{"formula": "fluorinated monoclinic HfO2(-111), with 18.3 F per nm², after 4.6 exchanges per nm² of O for 2 F", "case": "one impact of a neutral 50 eV Ar atom, incident along the normal, aimed at a point 0.1 Å from the highest Hf atom, on a line that passes 1.35 Å from F 1.2 Å above the top and 1.67 Å from F 1.0 Å above the top, slab at 0 K, depths below the host's highest atom, negative above it", "xc": "r2SCAN molecular dynamics", "remark": "one trajectory, not a mean", "instantaneous depth of the bombarding particle 28.7 fs into the trajectory [Å]": -1.56, "instantaneous depth of the bombarding particle 36 fs into the trajectory [Å]": -2.17, "instantaneous depth of the bombarding particle 43.1 fs into the trajectory [Å]": -2.77, "instantaneous depth of the bombarding particle 50.1 fs into the trajectory [Å]": -3.37}
{"formula": "fluorinated (0001)-oriented alpha-phase Al2O3, fluorine areal density 15.3×10¹⁴ cm⁻²", "case": "reaction Al(NH2)* + 2 F* → Al vacancy + AlF2(NH2)(g) at a top Al atom (originally bonded to 3 O and 3 F), 1.37 nm² supercell", "xc": "rev-vdW-DF2//r2SCAN+rVV10", "remark": "not checked against measurements", "desorption energy (E_des) of the etch product [eV]": 4.11}
{"formula": "copper dialuminide (CuAl2)", "sg": "I4/mcm", "case": "random distribution of Rh on the Cu sublattice, c = 2.9/100 per lattice site, or 9% relative to Cu sites only", "xc": "GGA-PBEsol", "density ρ [g cm⁻³]": 4.60, "volume change relative to the perfect crystal with the same number of lattice sites (uncertainty at least 0.5 percentage points) [%]": 0.4}
{"formula": "F diffusing outward at the Ir(111) surface", "case": "1.7 F nm⁻², emergence from the most stable subsurface site (2.15–4.3 Å deep) to the most stable surface site", "xc": "BEEF-vdW on rescaled rev-vdW-DF2 geometries", "remark": "not checked against measurements; the saddle leads to a state with a displaced host atom; not the effective barrier, as the route passes a lower minimum that would trap the atom", "transition-state energy relative to the initial state, excluding zero-point energy [eV]": 0.01}